DFT results

According to DFT-PBEsol, wurtzite AlN co-doped with Mg (25% of cation sites) and Ta (12.5% of cation sites) (unstressed, one Al30Mg12Ta6N48 SQS, uniform polarity inversion across the flat-layer hexagonal state) (remark: the same calculation in r2SCAN+rVV10 missed its lab check; real films switch at far lower fields) has an intrinsic switching field from the maximum slope of the energy path, forward of 10.4 MV/cm and a homogeneous-switching coercive field from the path's steepest slope, backward of 9.3 MV/cm.
According to DFT-PBEsol, wurtzite AlN with 8.33% B on the cation sublattice ((0001) thin film, in-plane biaxial strain +2%, one Al44B4N48 quasirandom supercell, homogeneous ferroelectric switching along the path through the planar h-BN-like configuration) (remark: the same calculation in r2SCAN+rVV10 missed its lab check; real films switch at far lower fields) has an intrinsic switching field from the maximum slope of the energy path, forward of 26.4 MV/cm and a homogeneous-switching coercive field from the path's steepest slope, backward of 26.5 MV/cm.
At the DFT (LDA) level, polar Pca2₁ Hf0.5Zr0.5O2 containing Gd on 6.25% of cation sites together with compensating O-site vacancies on 1.56% of O sites ((111)-oriented film at -3% epitaxial strain, biaxial, one Hf15Zr15Gd2O63 special quasirandom structure, uniform switching in which polar layers become spacers and vice versa) (remark: the same calculation in r2SCAN+rVV10 missed its lab check; real films switch at far lower fields) shows an intrinsic switching field from the maximum slope of the energy path, forward of 9.8 MV/cm and a homogeneous-switching coercive field from the path's steepest slope, backward of 7.1 MV/cm.
At the DFT (LDA) level, polar orthorhombic ZrO2 with Ti substituting for 6.25% of the cations ((111) film, +1% biaxial strain, Zr30Ti2O64 SQS cell, homogeneous polarization switching via Pbcm with O crossing the cation planes) (remark: the same calculation in r2SCAN+rVV10 missed its lab check; real films switch at far lower fields) shows an intrinsic switching field from the maximum slope of the energy path, forward of 14.1 MV/cm and a homogeneous-switching coercive field from the path's steepest slope, backward of 14.8 MV/cm.
At the DFT-PBEsol level, wurtzite AlN co-doped with Mg (25% of cation sites) and Ta (12.5% of cation sites) ((0001) thin film, in-plane biaxial strain -2%, one Al30Mg12Ta6N48 quasirandom supercell, homogeneous ferroelectric switching along the path through the planar h-BN-like configuration) (remark: the same calculation in r2SCAN+rVV10 missed its lab check; real films switch at far lower fields) shows an intrinsic switching field from the maximum slope of the energy path, forward of 29.8 MV/cm and a homogeneous-switching coercive field from the path's steepest slope, backward of 28.1 MV/cm.
At the DFT-r2SCAN level, polar orthorhombic (Pca21) HfO2 with Ba on 3.12% of the cation sites and compensating vacancies on 1.56% of the O sites ((001) film at +2% biaxial strain, one quasi-random Hf31BaO63 cell, uniform polarization reversal with the polar and spacer layers swapping roles) (remark: the same calculation in r2SCAN+rVV10 missed its lab check; real films switch at far lower fields) shows an intrinsic switching field from the maximum slope of the energy path, forward of 18.5 MV/cm and a homogeneous-switching coercive field from the path's steepest slope, backward of 16.2 MV/cm.
According to r2SCAN+rVV10, polar Pca2₁ HfO2 containing Sr on 3.12% of cation sites together with compensating O-site vacancies on 1.56% of O sites ((001)-oriented film at -2% epitaxial strain, biaxial, one Hf31SrO63 special quasirandom structure, uniform switching in which polar layers become spacers and vice versa) (remark: this method missed its lab check; real films switch at far lower fields) has an intrinsic switching field from the maximum slope of the energy path, forward of 16.4 MV/cm and a homogeneous-switching coercive field from the path's steepest slope, backward of 15.1 MV/cm.
At the DFT-PBEsol level, polar orthorhombic HfO2 with Ti substituting for 12.5% of the cations (0 GPa, one Hf28Ti4O64 quasirandom supercell, spatially uniform +P to −P switching, cross-plane oxygen motion through Pbcm) (remark: the same calculation in r2SCAN+rVV10 missed its lab check; real films switch at far lower fields) shows an intrinsic switching field from the maximum slope of the energy path, forward of 15.9 MV/cm and a homogeneous-switching coercive field from the path's steepest slope, backward of 15.7 MV/cm.
At the DFT (LDA) level, polar Pca2₁ HfO2 containing Co on 3.12% of cation sites together with compensating O-site vacancies on 1.56% of O sites (stress-free boundary conditions, one quasirandom Hf31CoO63 simulation cell, whole-cell polarization switching that swaps polar and spacer layers) (remark: the same calculation in r2SCAN+rVV10 missed its lab check; another path to the same state is lower; real films switch at far lower fields) shows an intrinsic switching field from the maximum slope of the energy path, forward of 22.8 MV/cm and a homogeneous-switching coercive field from the path's steepest slope, backward of 20.0 MV/cm.
According to DFT-PBEsol, wurtzite AlN with 16.7% Lu on the cation sublattice ((0001) thin film, in-plane biaxial strain +3%, one Al40Lu8N48 quasirandom supercell, homogeneous ferroelectric switching along the path through the planar h-BN-like configuration) (remark: the same calculation in r2SCAN+rVV10 missed its lab check; real films switch at far lower fields) has an intrinsic switching field from the maximum slope of the energy path, forward of 17.3 MV/cm and a homogeneous-switching coercive field from the path's steepest slope, backward of 17.3 MV/cm.
According to r2SCAN+rVV10, polar Pca2₁ Hf0.5Zr0.5O2 containing Mg on 3.12% of cation sites together with compensating O-site vacancies on 1.56% of O sites (biaxially strained (-1%) (111) film, single Zr16Hf15MgO63 SQS, coherent polarization reversal through the tetragonal structure) (remark: this method missed its lab check; real films switch at far lower fields) has an intrinsic switching field from the maximum slope of the energy path, forward of 11.4 MV/cm and a homogeneous-switching coercive field from the path's steepest slope, backward of 10.5 MV/cm.
At the r2SCAN+rVV10 level, polar orthorhombic (Pca21) HfO2 with Zr on 25% of the cation sites (stress-free, one quasi-random Hf24Zr8O64 cell, uniform polarization reversal through the tetragonal structure) (remark: this method missed its lab check; real films switch at far lower fields) shows an intrinsic switching field from the maximum slope of the energy path, forward of 17.3 MV/cm and a homogeneous-switching coercive field from the path's steepest slope, backward of 17.2 MV/cm.
At the DFT-r2SCAN level, wurtzite GaN with Lu on 16.7% of the cation sites ((0001) film at -1% biaxial strain, one quasi-random Ga40Lu8N48 cell, uniform polarization reversal through the layered hexagonal structure) (remark: the same calculation in r2SCAN+rVV10 missed its lab check; real films switch at far lower fields) shows an intrinsic switching field from the maximum slope of the energy path, forward of 39.0 MV/cm and a homogeneous-switching coercive field from the path's steepest slope, backward of 39.3 MV/cm.
According to DFT-PBEsol, Pca2₁ Hf0.5Zr0.5O2 with La on 3.12% and Ta on 3.12% of the cation sites (stress-free boundary conditions, one quasirandom Hf15Zr15LaTaO64 simulation cell, whole-cell polarization switching that swaps polar and spacer layers) (remark: the same calculation in r2SCAN+rVV10 missed its lab check; another path to the same state is lower; real films switch at far lower fields) has an intrinsic switching field from the maximum slope of the energy path, forward of 13.5 MV/cm and a homogeneous-switching coercive field from the path's steepest slope, backward of 14.2 MV/cm.
At the DFT (LDA) level, polar Pca2₁ Hf0.5Zr0.5O2 containing Ga on 6.25% of cation sites together with compensating O-site vacancies on 1.56% of O sites (stress-free boundary conditions, one quasirandom Hf15Zr15Ga2O63 simulation cell, whole-cell polarization switching that swaps polar and spacer layers) (remark: the same calculation in r2SCAN+rVV10 missed its lab check; real films switch at far lower fields) shows an intrinsic switching field from the maximum slope of the energy path, forward of 7.6 MV/cm and a homogeneous-switching coercive field from the path's steepest slope, backward of 6.8 MV/cm.
At the r2SCAN+rVV10 level, polar orthorhombic (Pca21) HfO2 with Mg on 3.12% of the cation sites and compensating vacancies on 1.56% of the O sites ((111) film at -2% biaxial strain, one quasi-random Hf31MgO63 cell, uniform polarization reversal with the polar and spacer layers swapping roles) (remark: this method missed its lab check; real films switch at far lower fields) shows an intrinsic switching field from the maximum slope of the energy path, forward of 13.9 MV/cm and a homogeneous-switching coercive field from the path's steepest slope, backward of 9.4 MV/cm.
At the DFT-r2SCAN level, wurtzite-structure AlN alloyed with Y at 25% cation-site occupancy, Y atoms filling entire columns along c (Al36Y12N48 cell relaxed to zero stress, spatially uniform P reversal passing through the layered hexagonal configuration) (remark: the same calculation in r2SCAN+rVV10 missed its lab check; real films switch at far lower fields) shows an intrinsic switching field from the maximum slope of the energy path, forward of 33.5 MV/cm and a homogeneous-switching coercive field from the path's steepest slope, backward of 33.5 MV/cm.
According to r2SCAN+rVV10, wurtzite ZnO with Mg on 16.7% of the cation sites (stress-free, one quasi-random Zn40Mg8O48 cell, uniform polarization reversal through the layered hexagonal structure) (remark: this method missed its lab check; real films switch at far lower fields) has an intrinsic switching field from the maximum slope of the energy path, forward of 14.8 MV/cm and a homogeneous-switching coercive field from the path's steepest slope, backward of 14.8 MV/cm.
At the DFT (LDA) level, wurtzite Al0.83Sc0.17N with 2.08% Lu on the cation sublattice (unstressed, one Al39Sc8LuN48 SQS, uniform polarity inversion across the flat-layer hexagonal state) (remark: the same calculation in r2SCAN+rVV10 missed its lab check; real films switch at far lower fields) shows an intrinsic switching field from the maximum slope of the energy path, forward of 16.7 MV/cm and a homogeneous-switching coercive field from the path's steepest slope, backward of 16.8 MV/cm.
At the DFT-r2SCAN level, polar orthorhombic (Pca21) Hf0.5Zr0.5O2 with Te on 12.5% of the cation sites (stress-free, one quasi-random Hf14Zr14Te4O64 cell, uniform polarization reversal through the tetragonal structure) (remark: the same calculation in r2SCAN+rVV10 missed its lab check; the tetragonal structure is distorted; real films switch at far lower fields) shows an intrinsic switching field from the maximum slope of the energy path, forward of 20.7 MV/cm and a homogeneous-switching coercive field from the path's steepest slope, backward of 39.1 MV/cm.
According to DFT (LDA), polar orthorhombic ZrO2 with Ce substituting for 18.8% of the cations (stress-free boundary conditions, one quasirandom Zr26Ce6O64 simulation cell, whole-cell polarization switching that swaps polar and spacer layers) (remark: the same calculation in r2SCAN+rVV10 missed its lab check; real films switch at far lower fields) has an intrinsic switching field from the maximum slope of the energy path, forward of 8.0 MV/cm and a homogeneous-switching coercive field from the path's steepest slope, backward of 7.3 MV/cm.
At the DFT-r2SCAN level, Pca2₁ ZrO2 with Ga on 3.12% and Nb on 3.12% of the cation sites (stress-free boundary conditions, one quasirandom Zr30GaNbO64 simulation cell, whole-cell polarization switching that swaps polar and spacer layers) (remark: the same calculation in r2SCAN+rVV10 missed its lab check; another path to the same state is lower; real films switch at far lower fields) shows an intrinsic switching field from the maximum slope of the energy path, forward of 10.2 MV/cm and a homogeneous-switching coercive field from the path's steepest slope, backward of 10.2 MV/cm.
According to r2SCAN+rVV10, polar orthorhombic (Pca21) HfO2 with Ta on 12.5% of the cation sites and N on 6.25% of the anion sites (stress-free, one quasi-random Hf28Ta4O60N4 cell, uniform polarization reversal with the polar and spacer layers swapping roles) (remark: this method missed its lab check; real films switch at far lower fields) has an intrinsic switching field from the maximum slope of the energy path, forward of 14.9 MV/cm and a homogeneous-switching coercive field from the path's steepest slope, backward of 11.6 MV/cm.
At the DFT-r2SCAN level, polar Pca2₁ HfO2 containing Pb on 3.12% of cation sites together with compensating O-site vacancies on 1.56% of O sites (stress-free boundary conditions, one quasirandom Hf31PbO63 simulation cell, whole-cell polarization switching that swaps polar and spacer layers) (remark: the same calculation in r2SCAN+rVV10 missed its lab check; another path to the same state is lower; real films switch at far lower fields) shows an intrinsic switching field from the maximum slope of the energy path, forward of 17.8 MV/cm and a homogeneous-switching coercive field from the path's steepest slope, backward of 13.0 MV/cm.
At the DFT-PBEsol level, Sc-substituted wurtzite GaN (25% of all cation sites) with neighboring c-plane cation layers filled one by one (Ga36Sc12N48 cell relaxed to zero stress, spatially uniform P reversal passing through the layered hexagonal configuration) (remark: the same calculation in r2SCAN+rVV10 missed its lab check; real films switch at far lower fields) shows an intrinsic switching field from the maximum slope of the energy path, forward of 34.7 MV/cm and a homogeneous-switching coercive field from the path's steepest slope, backward of 34.7 MV/cm.
At the r2SCAN+rVV10 level, polar orthorhombic HfO2 (space group Pca2₁) ((111) film, biaxial strain ε = -3%, uniform switching, spacer layer becoming polar and polar layer becoming spacer) (remark: this method missed its lab check; real films switch at far lower fields) shows an intrinsic switching field from the maximum slope of the energy path, forward of 12.1 MV/cm and a homogeneous-switching coercive field from the path's steepest slope, backward of 12.4 MV/cm.
According to DFT (LDA), wurtzite AlN co-doped with Ca (8.33% of cation sites) and Si (8.33% of cation sites) ((0001) thin film, in-plane biaxial strain -1%, one Al40Ca4Si4N48 quasirandom supercell, homogeneous ferroelectric switching along the path through the planar h-BN-like configuration) (remark: the same calculation in r2SCAN+rVV10 missed its lab check; real films switch at far lower fields) has an intrinsic switching field from the maximum slope of the energy path, forward of 43.6 MV/cm and a homogeneous-switching coercive field from the path's steepest slope, backward of 44.1 MV/cm.
According to DFT-PBEsol, ZrO2:Ge (polar orthorhombic, Pca2_1) with Ge on 3.12% of cation sites and 1.56% of O sites vacant, the vacancies uncompensated (0 GPa, one Zr31GeO63 quasirandom supercell, spatially uniform +P to −P switching, tetragonal pathway) (remark: the same calculation in r2SCAN+rVV10 missed its lab check; real films switch at far lower fields) has an intrinsic switching field from the maximum slope of the energy path, forward of 10.9 MV/cm and a homogeneous-switching coercive field from the path's steepest slope, backward of 5.4 MV/cm.
According to r2SCAN+rVV10, charge-compensated V-doped polar orthorhombic ZrO2 (Pca2_1) with V on 12.5% and vacancies on 3.12% of the cation sites (stress-free boundary conditions, one quasirandom Zr27V4O64 simulation cell, whole-cell polarization switching that swaps polar and spacer layers) (remark: this method missed its lab check; real films switch at far lower fields) has an intrinsic switching field from the maximum slope of the energy path, forward of 8.7 MV/cm and a homogeneous-switching coercive field from the path's steepest slope, backward of 6.8 MV/cm.
At the DFT-r2SCAN level, wurtzite AlN carrying Mg on the cation sublattice at 4.17% site occupancy and O on the anion sublattice at 4.17% site occupancy (unstressed, one Al46Mg2N46O2 SQS, uniform polarity inversion across the flat-layer hexagonal state) (remark: the same calculation in r2SCAN+rVV10 missed its lab check; real films switch at far lower fields) shows an intrinsic switching field from the maximum slope of the energy path, forward of 29.6 MV/cm and a homogeneous-switching coercive field from the path's steepest slope, backward of 29.7 MV/cm.
At the DFT (LDA) level, hexagonal wurtzite GaN with compensating cation and N vacancies at sublattice site fractions of 4.17% and 4.17% respectively (Ga46N46 cell relaxed to zero stress, spatially uniform P reversal passing through the layered hexagonal configuration) (remark: the same calculation in r2SCAN+rVV10 missed its lab check; real films switch at far lower fields) shows an intrinsic switching field from the maximum slope of the energy path, forward of 39.3 MV/cm and a homogeneous-switching coercive field from the path's steepest slope, backward of 39.2 MV/cm.
At the DFT (LDA) level, wurtzite ZnO with 16.7% Cd on the cation sublattice (unstressed, one Zn40Cd8O48 SQS, uniform polarity inversion across the flat-layer hexagonal state) (remark: the same calculation in r2SCAN+rVV10 missed its lab check; real films switch at far lower fields) shows an intrinsic switching field from the maximum slope of the energy path, forward of 18.5 MV/cm and a homogeneous-switching coercive field from the path's steepest slope, backward of 18.7 MV/cm.